Au in Fm-3m, free-standing (111) slab, 1.19 nm thick,, 5-atomic-layer-thick film by r²SCAN => relaxed d_1,2 (top layer = 1) 2.395 Å, relaxed d_2,3 (top layer = 1) 2.351 Å, relaxed d_3,4 (top layer = 1) 2.351 Å
AlRu in Pm-3m, free-standing (111) slab, 1.12 nm thick,, 13 atomic planes, Al termination on each side, ordered Cl adsorption on the top surface at 6.5 atoms nm⁻² by r²SCAN => relaxed d_1,2 (top layer = 1) 0.676 Å, relaxed d_2,3 (top layer = 1) 0.972 Å, relaxed d_3,4 (top layer = 1) 0.820 Å
CoAl in Pm-3m, free-standing 1.84 nm thick (100) film, 13 atomic layers, both faces Al-terminated by GGA-PBEsol => relaxed d_1,2 (top layer = 1) 1.313 Å, relaxed d_2,3 (top layer = 1) 1.482 Å, relaxed d_3,4 (top layer = 1) 1.429 Å
TiSi2 in Fddd, free-standing (111) slab, 0.5 nm thick,, 8-atomic-layer slab, Si termination on both sides, each truncated 0.28 Å above the underlying Si layer, axes chosen so that a < b < c by r²SCAN (remark: partly reconstructed from the ideal cut) => relaxed d_1,2 (top layer = 1) 0.104 Å, relaxed d_2,3 (top layer = 1) 1.434 Å, optimized spacing between atomic layers 3 and 4 counted from the top surface (negative since the layers have crossed) -0.336 Å
MoSi2 in I4/mmm, free-standing (001) slab, 1.17 nm thick,, 9-atomic-layer slab, Si-terminated on both sides, unrelaxed spacing of 1.29 Å to the subsurface Mo layer, ordered O adlayer of 9.7 atoms/nm² on the top surface by r²SCAN (remark: partly reconstructed from the ideal cut) => relaxed d_1,2 (top layer = 1) 1.739 Å, relaxed d_2,3 (top layer = 1) 1.184 Å, relaxed d_3,4 (top layer = 1) 1.373 Å